First-principles data

At the r2SCAN+SOC level, Ba3OS2 (space group P-3m1) shows a valence-band ΔSO of 0.12 eV, a magnitude of the valence-band spin splitting of 0.00 meV, a linear-in-k valence-band spin-splitting parameter of 0.00 eV Å, a magnitude of the conduction-band spin splitting of 0.00 meV and a CB spin-splitting coefficient α of 0.00 eV Å.
At the DFT (r2SCAN) level, NbWB3 (space group Cmcm) shows a niobium 4d occupation number per atom of 4.1, a centroid of the occupied Nb 4d PDOS (EF = 0) of -4.63 eV, a tungsten 5d occupation number per atom of 4.9, a centroid of the occupied W 5d PDOS (EF = 0) of -4.28 eV, a boron 2p occupation number per atom of 2.5 and a centroid of the occupied B 2p PDOS (EF = 0) of -6.17 eV.
According to r2SCAN+rVV10, LuNb6Cl18 (space group R-3) has an electron effective mass in the ab plane of 43 m0 and a c-axis electron effective mass of 13 m0.
According to DFT (r2SCAN), Y3Co2Si7 (space group Amm2) has an ε2 at 3 eV excluding the intraband (Drude) term of 17 and an ε2 at 5 eV excluding the intraband (Drude) term of 10.
According to r2SCAN+rVV10, CaAs4 (space group P4_12_12) has an average electron effective mass of 0.75 m0.
According to DFT (r2SCAN), TiRhP (space group Pnma) has a Vzz at the P nucleus of 1.10 ×10²¹ V/m² and a ηQ(P) of 0.68.
According to DFT (r2SCAN), Mg6GaAl (space group Amm2) has a number of interstitial electrons per formula unit of 2.22.
At the r2SCAN+rVV10 level, KAcTe2 (space group R-3m) shows a calculated Eg^dir (with SOC) of 2.30 eV.
At the DFT (r2SCAN) level, ordered Mg1.5Zn3.5Au2 (space group C2/m) shows an Au 5d partial density of states at the Fermi level per eV per Au atom of 0.036 and a Zn 3d partial density of states at the Fermi level per eV per Zn atom of 0.005.
At the DFT (r2SCAN) level, NaPr(SeO4)2 (space group P-1) shows an electron m* at 13° relative to [110] of 0.56 m0, an electron effective mass me* at 13° from c of 0.62 m0 and an electron m* at 15° relative to [1−10] of 0.65 m0.
At the DFT (r2SCAN) level, Fe3Co5 (space group Cmmm) shows a width of the energy range where the principal components of Re ε differ in sign of 0.00 eV and an absorptive part ε2 of the interband dielectric function averaged from 800 to 2500 nm of 14.
According to DFT (r2SCAN), Li3Mg2NpS6 (space group C2/m) has a Vzz at the Mg nucleus of 0.065 ×10²¹ V/m², a ηQ(Mg) of 0.45, an absolute value of eQV_zz/h at the magnesium nucleus of 0.314 MHz and a position of the highest-frequency peak in the magnesium NQR spectrum of 0.091 MHz.
According to DFT (r2SCAN), Cs3BaTc2O8 (space group P-3m1) has an E_f of -1.99 eV per atom.
At the r2SCAN+rVV10 level, C10H10O7 (space group P-1) shows a ΔE_hull of 152 meV per atom, an atomisation energy per atom of 5.05 eV per atom and a calculated density of 1.63 g/cm³.
At the hybrid DFT (HSE06) level, GdTbAg2Te4 (space group Cmm2) (remark: 4f levels left out) shows a calculated direct gap Eg^dir of 1.50 eV and a calculated band gap in the presence of spin-orbit coupling of 1.43 eV.
According to DFT (r2SCAN), Y4PtPS2 (space group P2/m) has a Vzz at the P nucleus of 0.73 ×10²¹ V/m² and a ηQ(P) of 0.62.